Calculated properties

With r²SCAN, we obtain for K at a substitutional site in elemental bismuth-I (1 in 32) a substitution energy of 0.11 eV.
Calculations on a Ca dopant on a Cu site in chalcopyrite copper indium disulfide (I-42d, tetragonal) (1 in 8) with PBEsol yield a substitution energy of -1.69 eV.
Calculations on a Mo dopant on a Sc site in tetragonal ScZrS (scandium zirconium sulfide) (P4/nmm, tetragonal) (1 in 8) with r²SCAN yield a substitution energy of 3.16 eV.
With SevenNet-l3i5 (machine-learned potential), we obtain for a Ca dopant on a Ba site in hexagonal BaZnGa intermetallic (P6_3/mmc, hexagonal) (1 in 8) a substitution energy of 0.20 eV.
Calculations on a Cd dopant on a Bi site in monoclinic Sr2Bi2O5 (strontium bismuth oxide) (P2_1/c, monoclinic) (1 in 8) with PET-MAD-S 1.6 (machine-learned potential) yield a substitution energy of 1.60 eV.
Calculations on Ti substituting for V in MnV2O4 (I41/amd) (1 in 8) with r²SCAN (remark: not the ground state; doubtful: the reference from which the result counts may be unsound) yield a substitution energy of -1.98 eV.
Calculations on a Bi dopant on a S site (next to 2 Mo and 1 Nb) in monoclinic NbMo3S3Se5 (Cm, monoclinic) (1 in 6) with r2SCAN+rVV10 (remark: doubtful: it includes the strain energy of another functional's geometry) yield a substitution energy of 2.36 eV.
Calculations on a Hf dopant on a Zr site in trigonal ZrTa2SiC4 (P3m1, trigonal) (1 in 4) with AM05 (remark: doubtful: it includes the strain energy of another functional's geometry) yield a substitution energy of -0.13 eV.
With r²SCAN, we obtain for a Pd dopant on a Ni site (site 2 of 3) in orthorhombic Fe3Ni5 intermetallic (Cmmm, orthorhombic) (1 in 20) (remark: doubtful: it includes the strain energy of another functional's geometry) a substitution energy of 0.20 eV.
Calculations on O substituting for N in Zr4PN2 (Cmcm) (1 in 8) with MS-PBEl (remark: doubtful: it includes the strain energy of another functional's geometry) yield a substitution energy of -1.41 eV.
Calculations on a Sr dopant on a Ca site in monoclinic Ca2YPt9 intermetallic (C2/m, monoclinic) (1 in 6) with HSE06 yield a substitution energy of 0.37 eV.
Calculations on an O dopant on a N site (site 3 of 7) in orthorhombic Sc4In3N7 (scandium indium nitride) (Imm2, orthorhombic) (1 in 14) with MS-PBEl (remark: doubtful: it includes the strain energy of another functional's geometry) yield a substitution energy of -2.26 eV.
With PBEsol, we obtain for a P dopant on a Te site (site 3 of 3) in a sheet of ordered Sb2S0.5Te2.5 (1 in 10) (remark: doubtful) a substitution energy of 0.91 eV.
With MACE-MPA-0+D3(BJ) (machine-learned potential), we obtain for a H dopant on an O site (site 3 of 3) in beta-selenious anhydride (1 in 16) a substitution energy of 1.85 eV.
Calculations on Hg substituting for In in Y5Ag2In (I4/mcm) (1 in 4) with SOGGA (remark: doubtful: it includes the strain energy of another functional's geometry) yield a substitution energy of 0.08 eV.
With r²SCAN, we obtain for a S dopant on a N site (site 1 of 2) in tetragonal Sc10Ge4N3 (I4/mmm, tetragonal) (1 in 6) a substitution energy of 2.76 eV.
Calculations on an In dopant on a Zn site in tetragonal ordered Hg0.5Zn0.5Se (I-42d, tetragonal) (1 in 8) with r²SCAN yield a substitution energy of 0.83 eV.
With HSE06, we obtain for a Mo dopant on a Hf site (site 3 of 5) in trigonal Hf5ZrC3N3 (P3m1, trigonal) (1 in 15) a substitution energy of 2.27 eV.
With r²SCAN, we obtain for a Pt dopant on a Nb site in cubic double perovskite strontium aluminum niobate (1 in 4) a substitution energy of 9.98 eV.
Calculations on a Pt dopant on an Au site in tetragonal Sr2Au2Bi intermetallic (P4/mbm, tetragonal) (1 in 12) with PBEsol yield a substitution energy of 0.08 eV.
Calculations on a Bi dopant on a Sn site in tetragonal ordered ZnSn0.5Si0.5N2 (I-4, tetragonal) (1 in 5) with HSE06 yield a substitution energy of 3.09 eV.
Calculations on a Zn dopant on an In site in tetragonal Rh2PtIn intermetallic (P4/mmm, tetragonal) (1 in 8) with AM05 (remark: doubtful: it includes the strain energy of another functional's geometry) yield a substitution energy of 0.10 eV.
With r2SCAN+rVV10, we obtain for a Co dopant on a Sc site in orthorhombic perovskite yttrium orthoscandate (1 in 8) (remark: doubtful: it includes the strain energy of another functional's geometry) a substitution energy of 6.67 eV.
With HSE06, we obtain for a Pb dopant on a Zr site (site 2 of 2) in rhombohedral SrHfZr2N4 (strontium hafnium zirconium nitride) (R3m, rhombohedral) (1 in 8) (remark: doubtful: it includes the strain energy of another functional's geometry) a substitution energy of 7.08 eV.
With r2SCAN+D3(BJ), we obtain for Cd substituting for Ga in Mg2PtGaO6 (R3) (1 in 4) a substitution energy of 3.65 eV.
Calculations on Ge substituting for In in Ca2Cu3InGa4 (P-4m2) (1 in 4) with SevenNet-0 (machine-learned potential) yield a substitution energy of -0.18 eV.
Calculations on a Pb dopant on a vanadium site in A15 V3Ir (Pm-3n, cubic) (1 in 24) with HSE06 (remark: doubtful: it includes the strain energy of another functional's geometry) yield a substitution energy of 2.99 eV.
With LDA, we obtain for a Hf dopant on a Sc site in orthorhombic MgScCrS4 (magnesium scandium chromium sulfide) (Imma, orthorhombic) (1 in 4) (remark: doubtful: it includes the strain energy of another functional's geometry) a substitution energy of 1.04 eV.
With r2SCAN+D3(BJ), we obtain for a P dopant on a S site in triclinic MoSCl3 (P-1, triclinic) (1 in 8) a substitution energy of 0.72 eV.
With HSE06, we obtain for a Cu dopant on a Zn site (site 2 of 2) in monoclinic HgZn2Te3 (mercury zinc telluride) (Cc, monoclinic) (1 in 12) (remark: doubtful: it includes the strain energy of another functional's geometry) a substitution energy of 1.40 eV.
With SOGGA, we obtain for a Sb dopant on a Si site in tetragonal Cu2MnSiSe4 (I-42m, tetragonal) (1 in 4) (remark: doubtful: it includes the strain energy of another functional's geometry) a substitution energy of 1.32 eV.
With r2SCAN+D3(BJ), we obtain for a Ca dopant on a Ba site in cubic barium difluoride (Fm-3m, cubic) (1 in 8) a substitution energy of 0.41 eV.